Calculated properties

Task: estimate the r2SCAN on HSE06 geometries result for the scandium-hydrogen pair (Sc(Zr)–Hᵢ) in monoclinic O₂Zr (defect charge -1, electron spin 1/2, point symmetry ~C1) (remark: this charge is never the stable one).
Answer: net spin on all the H atoms 0.05 electrons, net spin on all the O atoms 0.27 electrons, net spin on all the Sc atoms 0.01 electrons and net spin on all the Zr atoms 0.68 electrons

Task: estimate the hybrid DFT (HSE06) result for the sulfur-hydrogen pair (S(O)–Hᵢ) in monoclinic HfO₂ (0 charge state, spin-1/2, at the O site with 3 Hf neighbors at an average distance of 2.08 Å, near-C1 symmetry) (remark: this charge is never the stable one).
Answer: net spin on all the H atoms 0.37 electrons, net spin on all the Hf atoms 0.14 electrons, net spin on all the O atoms 0.18 electrons and net spin on all the S atoms 0.31 electrons

Task: estimate the DD-PBE0 on HSE06 geometries result for the titanium-hydrogen pair (Ti(Hf)–Hᵢ) in ordered Hf₀.₅Zr₀.₅O₂ (space group Pc, No. 7) (polar orthorhombic polymorph, (001) planes occupied alternately by hafnium and zirconium, defect with net charge -2, electron spin 1/2 and symmetry close to C1).
Answer: net spin on all the H atoms 0.01 electrons, net spin on all the Hf atoms 0.00 electrons, net spin on all the O atoms 0.06 electrons, net spin on all the Ti atoms 0.91 electrons and net spin on all the Zr atoms 0.02 electrons